Computed values

Crystal	Space group	System	Method	Remark	Formation energy [eV per atom]
BaZn2Bi2	P-3m1, No. 164	-	r²SCAN	-	-0.45
Y4Hf3Si3O18	Cm, No. 8	-	r²SCAN	-	-3.50
Ta2Nb3Pd	Cmmm	-	r2SCAN+rVV10	-	-0.08
HgPb2SnS4	C2/m, No. 12	-	GGA-PBEsol	-	-0.40
In3B2NAs4	Imm2, No. 44	-	TM	doubtful: it includes the strain energy of another functional's geometry	0.34
HfCo5	Cmmm	-	r²SCAN	-	-0.08
In5Al2As3Sb4	R3m, No. 160	-	r²SCAN	-	-0.31
Rh3CuAl4	Pmmm, No. 47	-	r²SCAN	-	-0.93
CaSbAsO6	P-31m, No. 162	-	r²SCAN	-	-2.02
ScTiRu	Pmmm	-	PET-OMat-S (machine-learned potential)	-	-0.37
Sc2Au2Zn3	C2/m, No. 12	-	r²SCAN	-	-0.58
NiRu7	Fm-3m	-	RPA@r2SCAN	-	0.15
CaSnBi2O8	Immm, No. 71	-	MACE-MPA-0+D3(BJ) (machine-learned potential)	-	-1.61
Al8As3Sb5	R3m	-	GGA-PBEsol	-	-0.20
MnFe5Ni2	I4/mmm, No. 139	-	WC	doubtful: it includes the strain energy of another functional's geometry	0.11
Mo3IrPtAl3	P3, No. 143	P3-type order, 58% pairs of dissimilar atoms	r2SCAN+rVV10	-	-0.26
Rh3Co2	R-3m, No. 166	-	MACE-MPA-0 (machine-learned potential)	-	0.07
SnC	R3m, No. 160	-	r2SCAN+SOC	-	0.70
GeSb2S2Te2	Pmm2, No. 25	-	optB86b-vdW	doubtful: it includes the strain energy of another functional's geometry	-0.11
Rb2Li4UO6	P-3m1	-	MACE-MPA-0 (machine-learned potential)	-	-2.27
MnRu4Ge3	I4/mmm, No. 139	-	r²SCAN	-	-0.26
Ti2ReSSe5	Cm	-	rev-vdW-DF2	-	-0.83
Pb3Sn3S2Te4	P4mm, No. 99	-	DFT-LDA	doubtful: it includes the strain energy of another functional's geometry	-0.35
Ba2SrTi3O9	Cm, No. 8	-	r²SCAN	doubtful: it includes the strain energy of another functional's geometry	-3.46
KLiZnTe2	I-4m2	-	PET-OMAD-S (machine-learned potential)	-	-0.83
Ti3Nb2C4	C2/m, No. 12	-	vdW-DF-cx	doubtful: it includes the strain energy of another functional's geometry	-0.82
Mg3Pb5S8	R3m	-	GGA-PBEsol	-	-0.69
FeAl2B2	P4/mbm, No. 127	-	HSE	doubtful	-0.01
MnFe2PdCo2	P4mm, No. 99	-	GGA-PBEsol	doubtful: it relaxed to a cell whose proportions differ from the given one's by over 8%	0.01
InB4P3Sb2	R3m, No. 160	-	vdW-DF2	-	0.23
Sc2CuS	Cmcm, No. 63	-	GGA-PBEsol	-	-1.13
MoB3	R-3m, No. 166	-	RPA@r2SCAN	-	-0.27